formula	case	method	slab HOMO energy vs. vacuum after reaction (any gas-phase product removed) [eV]	vacuum-referenced LUMO level of the slab after the step and desorption of any gaseous product [eV]	net change over the step in the simulation cell's out-of-plane dipole (positive outwards, initial surface to final surface, any gas-phase product removed) [e Å]
OH-terminated α-cristobalite SiO2(101) with 4.9 OH nm⁻² as single silanols	reaction O-W(NtBu)2(NMe2)* + H2S → O-W(NtBu)2(SH)* + HNMe2 (co-reactant's ligand exchange; following O-H* + W(NtBu)2(NMe2)2 → O-W(NtBu)2(NMe2)* + HNMe2; the grafted W is bonded to one O of the surface), cell area 1.63 nm²	r²SCAN+rVV10	-6.24	-2.35	-0.08